DFT results

platinum silicide (PtSi) (P4/nmm) by WC+SOC → theoretical band gap 0.00 eV [experiment: PtSi (B31, Pnma): band gap 0 eV (a metal, no gap)]
ordered Ge0.5Si2.5N4 (R-3m), under 9 GPa by PBE → theoretical band gap 2.58 eV
AlBNP (P-6m2), under 4 GPa by PBEsol+D3(BJ) → theoretical band gap 0.53 eV
rock salt InSb (Fm-3m), [111] axis strained by +1%, remaining dimensions unchanged by r2SCAN → theoretical band gap 0.00 eV [experiment: unstrained InSb (sphalerite, F-43m): band gap 0.18 eV (at Γ)]
Al2AsPO8 (P222), -2.4% biaxial strain in (100), no Poisson relaxation by PBE0@PBE → theoretical band gap 6.26 eV
gamma-TiCu, under 4 GPa by PBE → theoretical band gap 0.00 eV
Hf4SO7 (P1), [010] axis strained by +2%, remaining dimensions unchanged by PBE → theoretical band gap 3.23 eV
1T-SnSe2 (P-3m1), [1-100] axis strained by +3%, remaining dimensions unchanged by HSE06@PBE → theoretical band gap 0.84 eV [experiment: unstrained SnSe2 (CdI2 type (C6), P-3m1): band gap 1.0 eV (indirect)]